{"formula": "single gas-phase pair of neutral Fe and Zr atoms", "case": "lowest electronic state found, relative to the separate atoms", "xc": "scalar-relativistic ωB97M-V", "remark": "not checked against measurements", "energy relative to the separated atoms at R = 0.6 Å [eV]": 945.7, "energy relative to the separated atoms at R = 0.7 Å [eV]": 526.8, "energy relative to the separated atoms at R = 0.8 Å [eV]": 289.6, "energy relative to the separated atoms at R = 0.9 Å [eV]": 163.6, "energy relative to the separated atoms at R = 1 Å [eV]": 94.28, "energy relative to the separated atoms at R = 1.1 Å [eV]": 54.34}
{"formula": "amorphous In-Ga-Zn oxide (In:Ga:Zn = 1:2:1)", "case": "O atom (bonded to 4 In; 3.60 Å from the defect) at interstitial H (charge +1; as a hydroxyl; nearest metals Ga at 2.4 Å, Zn at 2.7 Å, In at 2.7 Å, Ga at 2.8 Å and In at 3.0 Å)", "xc": "LAK on r2SCAN geometries", "remark": "such values missed their lab check; a learned potential made the glass", "¹⁷O C_Q [MHz]": 1.97}
{"formula": "dissociative electron capture by gaseous Ru(CO)3(N2) to form the Ru(CO)2(N2)⁻ anion and neutral CO", "xc": "PBE0-D3(BJ)//ωB97X-D3(BJ)", "remark": "not checked against measurements", "thermodynamic threshold energy at 0 K [eV]": 0.22}
{"formula": "gas-phase reaction InH2(NMe2) → InH(NMe2) + H", "xc": "a collision-limit estimate on r2SCAN-D4//PBE0-D3(BJ)", "remark": "not checked against measurements", "upper bound on log10(k∞/s⁻¹) at 200 °C": -15.0, "upper bound on log10(k∞/s⁻¹) at 300 °C": -9.4, "upper bound on log10(k∞/s⁻¹) at 400 °C": -5.5}
{"formula": "clean (10-10) face of beta-Si3N4", "case": "etch step SOCl2(g) → Cl (on 1 Si) + SOCl (on 1 N), with the surface's N-Si parted (SOCl2 breaking its S-Cl bond), 1.32 nm² cell", "xc": "r2SCAN+rVV10", "energy of the highest occupied state of the initial slab, referenced to vacuum [eV]": -5.13, "slab LUMO energy vs. vacuum before the reaction step [eV]": -3.27, "Δμ_⊥ per cell (initial surface → adsorbed products, outward positive) [e Å]": -0.25}
{"formula": "SiOCH model surface of methylated a-SiO2 (2.8 Si-CH3/nm², 1.4 OH/nm²)", "case": "reaction O-H* + HfCpCl3 → O-Hf(C5H5)Cl2* + HCl (HfCpCl3 = trichloro(cyclopentadienyl)hafnium), 1.45 nm² cell, gas at 10 Pa", "xc": "transition-state theory on ωB97M-V//r2SCAN+rVV10", "remark": "r2SCAN+rVV10 missed its lab check on sticking probabilities; one patch of a glass that a learned potential made; the slab may have a lower form", "activation energy for reaction out of the adsorbed state from the Arrhenius equation at 250 °C [eV]": 0.48, "log10(k/s⁻¹) from the adsorbed state at 250 °C": 8.2, "lg(k_rev/s⁻¹), T = 250 °C": 8.2, "log10 of the reactive uptake coefficient at 250 °C": -3.0}
{"formula": "the reaction CH2* → CH* + H* on Al/Rh-terminated RhAl(110)", "xc": "harmonic transition-state theory on r2SCAN+rVV10//rev-vdW-DF2", "remark": "the same calculation in rev-vdW-DF2 missed its lab check on barriers", "log10 of the rate constant of the forward reaction in s⁻¹ at 200 °C": 6.7, "log10 of the rate constant of the forward reaction in s⁻¹ at 300 °C": 7.8, "log10 of the rate constant of the forward reaction in s⁻¹ at 400 °C": 8.6, "log10 of the reverse rate coefficient in s⁻¹ per surface site at 300 °C, for unit coverages of the reacting species": 6.0}
{"formula": "gas-phase reaction AuMe3(NH3) → AuMe3 + NH3", "xc": "a collision-limit estimate on PBE0-D3(BJ)", "remark": "not checked against measurements", "upper bound on log10(k∞/s⁻¹) at 200 °C": 5.4, "upper bound on log10(k∞/s⁻¹) at 300 °C": 7.5, "upper bound on log10(k∞/s⁻¹) at 400 °C": 9.0}
{"formula": "amorphous InGaZnO4", "case": "Zn atom (bonded to 4 O and 1 H; to 4 O without the defect; 1.83 Å from the defect) at interstitial H (charge -1; as H on metal; nearest metals Ga at 1.6 Å, Zn at 1.8 Å, Ga at 2.9 Å, In at 3.0 Å and Ga at 3.2 Å)", "xc": "LAK on r2SCAN geometries", "remark": "such values missed their lab check; a learned potential made the glass; usually not the lowest form at this charge; the sign means little, as η is near 1", "⁶⁷Zn quadrupole coupling constant (C_Q) [MHz]": 19.5}
{"formula": "zinc-blende InAs", "sg": "F-43m", "case": "B on As's site", "xc": "r2SCAN+rVV10 with HSE06 band edges", "remark": "a further charge may be stable; this method missed its lab check", "most positive thermodynamically stable charge state [e]": 0.00}
{"formula": "zinc-blende GeSi", "sg": "F-43m", "case": "Sb on Si's site, ordered model, charge +1, no free-carrier scattering, 1e20 defects/cm³", "xc": "r2SCAN + T-matrix and Boltzmann transport", "remark": "this method missed its lab check on dopants that give free carriers; the real, disordered material conducts heat much less well", "average phonon-defect scattering rate at 0.5 THz due to the mass difference only [ns⁻¹]": 0.017, "average phonon-defect scattering rate at 1 THz due to the mass difference only [ns⁻¹]": 0.33, "average phonon-defect scattering rate at 1.5 THz due to the mass difference only [ns⁻¹]": 2.5, "average phonon-defect scattering rate at 2 THz due to the mass difference only [ns⁻¹]": 20, "average phonon-defect scattering rate at 3 THz due to the mass difference only [ns⁻¹]": 52, "average phonon-defect scattering rate at 4 THz due to the mass difference only [ns⁻¹]": 26}
{"formula": "amorphous Al2O3 with 7.2 OH per nm²", "case": "reaction [C6H5N]H* + Ru(EtCp)2 → [C6H5N]Ru(EtCp)* + EtCpH (Ru(EtCp)2 = bis(ethylcyclopentadienyl)ruthenium) at a full inhibitor layer of aniline (bound by aniline + OH* → C6H6N* + H2O; 4.5 per nm²), less one molecule per cell,, 1.11 nm² cell, gas at 10 Pa", "xc": "transition-state theory on r2SCAN+rVV10", "remark": "not checked against measurements; a higher saddle may lie on the way; one patch of a glass that a learned potential made; the slab has a lower form; with estimated vibrations", "lg(k_rev/s⁻¹), T = 250 °C": 4.3, "log10 of the reactive uptake coefficient at 250 °C": -37.3}